Calculated properties

r²SCAN gives BaCu2GeS4 [No. 152] an E_form of -0.97 eV/atom. r²SCAN predicts that A15 V3Co has an E_form of -0.16 eV/atom. r²SCAN+rVV10 gives Sn3S4 [No. 12] an E_form of -0.43 eV/atom. r²SCAN predicts that Zr2S [No. 58] has an E_form of -1.25 eV/atom. r²SCAN gives GeV4Te4S4 [No. 216] an E_form of -0.77 eV/atom. r²SCAN predicts that Ca2SnO2S2 [No. 12] has an E_form of -2.14 eV/atom. r²SCAN+rVV10 gives ordered TlTe0.5S1.5 [No. 62] an E_form of -0.28 eV/atom. r²SCAN+U gives MoSiP3O11 [R-3c] an E_form of -2.52 eV/atom. r²SCAN gives BaDy2PdO5 [No. 127] an E_form of -2.99 eV/atom. r²SCAN+rVV10 predicts that Tl2SnS3 [No. 12] has an E_form of -0.50 eV/atom. r²SCAN+U gives Mg2Ni9O13 [No. 12] an E_form of -1.37 eV/atom. r²SCAN predicts that Li4(OH)3Cl [No. 11] has an E_form of -1.73 eV/atom. r²SCAN+U predicts that ZnCrF6 [No. 148] has an E_form of -2.64 eV/atom. r²SCAN gives RbNa2BO3 [No. 59] an E_form of -2.14 eV/atom. r²SCAN gives Sr2FeN2 [P-1] an E_form of -0.74 eV/atom. r²SCAN+U predicts that double perovskite Ba2CoReO6 has an E_form of -2.43 eV/atom.